With r2SCAN+rVV10, we obtain for a free-standing Hf₀.₅Zr₀.₅O₂ slab (parent phase: monoclinic P21/c, orientation: (001), cation layers: 6) (alternating Hf/Zr layers, coverage of 3 H₂O per 27 Å² surface cell on each side) (remark: not checked against measurements; some molecules are loosely bound and turn easily; sensitive to the arrangement of H) an effective coordination number (ECN) in cation layer 1, counting from the face with higher E_vac of 7.1, an effective coordination number (ECN) in cation layer 2, counting from the face with higher E_vac of 6.7, an effective coordination number (ECN) in cation layer 3, counting from the face with higher E_vac of 6.8, an effective coordination number (ECN) in cation layer 4, counting from the face with higher E_vac of 6.8, an effective coordination number (ECN) in cation layer 5, counting from the face with higher E_vac of 6.7 and an effective coordination number (ECN) in cation layer 6, counting from the face with higher E_vac of 6.4.
With r2SCAN+rVV10, we obtain for a free-standing HfO₂ slab (parent phase: monoclinic P21/c, orientation: (1̄11), cation layers: 5) (O → 2 Cl substitution, 1 per 44 Å² on each side) (remark: not checked against measurements) an eff. coordination no., cation layer 1 from the surface, avg. of both faces of 6.4, an eff. coordination no., cation layer 2 from the surface, avg. of both faces of 6.8 and an eff. coordination no., cation layer 3 from the surface, avg. of both faces of 6.7.
With r2SCAN+rVV10, we obtain for a Pca2_1 ZrO₂ (010) slab in vacuum (3 cation layers) (bare slab, polar direction along c) (remark: not checked against measurements; it may have no barrier to the lower form; only metastable) an effective coordination number (ECN) in cation layer 1, counting from the face with higher E_vac of 4.4, an effective coordination number (ECN) in cation layer 2, counting from the face with higher E_vac of 6.6 and an effective coordination number (ECN) in cation layer 3, counting from the face with higher E_vac of 5.2.